Calculated properties

- Na2MgGeO4 (space group Pc): r²SCAN bulk modulus 75 GPa